crystal; space group; theory; remark; mixing energy relative to Cs2CoF6 and Cs2CoCl6 in the Fm-3m structure [meV per atom]
Cs2CoClF5; I4mm; LDA+U; doubtful: it includes the strain energy of another functional's geometry; 35.71
Cs2CoCl4F2; No. 139; r²SCAN; doubtful: the cell and its end members may not have kept one structure; 32.13